Computed values

With ωB97X-D3(BJ), we obtain for gaseous Hacnac⁻ (doublet, anion of: 4-methylamino-3-penten-2-one) (remark: more diffuse functions might bind the anion more; the ion is at best metastable) a shortest bond distance r(C–H) of 1.097 Å, a maximum C–H bond length of 1.113 Å, a shortest bond distance r(C–C) of 1.412 Å, a longest C–C bond of 1.526 Å, a shortest bond distance r(C–N) of 1.424 Å and a maximum C–N bond length of 1.453 Å.
Calculations on gaseous n-C6H14⁺ (doublet, cation of: hexane) with ωB97X-D3(BJ) yield a shortest bond distance r(C–H) of 1.097 Å, a maximum C–H bond length of 1.107 Å, a shortest bond distance r(C–C) of 1.535 Å and a longest C–C bond of 1.599 Å.
With ωB97X-D3(BJ), we obtain for gaseous HNsBu2⁺ (doublet, cation of: di-sec-butylamine) a shortest bond distance r(C–H) of 1.099 Å, a maximum C–H bond length of 1.105 Å, a shortest bond distance r(C–C) of 1.527 Å, a longest C–C bond of 1.546 Å, a d(C-N) of 1.445 Å and a d(N-H) of 1.022 Å.
Calculations on gaseous tBuI⁺ (doublet, cation of: tert-butyl iodide) with ωB97X-D3(BJ) yield a shortest bond distance r(C–H) of 1.099 Å, a maximum C–H bond length of 1.105 Å, a d(C–C) of 1.511 Å and a d(C-I) of 2.320 Å.
Calculations on gaseous Hdmae⁺ (doublet, cation of: 2-dimethylaminoethanol) with ωB97X-D3(BJ) yield a shortest bond distance r(C–H) of 1.096 Å, a maximum C–H bond length of 1.106 Å, a shortest bond distance r(C–N) of 1.442 Å, a maximum C–N bond length of 1.451 Å, a d(C–C) of 1.536 Å and a d(C-O) of 1.411 Å.
Calculations on gaseous i-C4H10⁺ (doublet, cation of: isobutane) with ωB97X-D3(BJ) yield a shortest bond distance r(C–H) of 1.095 Å, a maximum C–H bond length of 1.113 Å, a shortest bond distance r(C–C) of 1.484 Å and a longest C–C bond of 1.902 Å.
With ωB97X-D3(BJ), we obtain for gaseous OtBu⁻ (singlet, anion of: tert-butoxyl radical) a shortest bond distance r(C–H) of 1.104 Å, a maximum C–H bond length of 1.110 Å, a d(C–C) of 1.561 Å and a d(C-O) of 1.351 Å.
With ωB97X-D3(BJ), we obtain for gaseous HiPr-amd⁺ (doublet, cation of: N,N'-diisopropylacetamidine) a shortest bond distance r(C–H) of 1.098 Å, a maximum C–H bond length of 1.104 Å, a shortest bond distance r(C–C) of 1.502 Å, a longest C–C bond of 1.538 Å, a shortest bond distance r(C–N) of 1.306 Å and a maximum C–N bond length of 1.481 Å.
Calculations on gaseous MeC≡CMe⁺ (doublet, cation of: 2-butyne) with ωB97X-D3(BJ) yield a shortest bond distance r(C–H) of 1.093 Å, a maximum C–H bond length of 1.106 Å, a shortest bond distance r(C–C) of 1.244 Å and a longest C–C bond of 1.428 Å.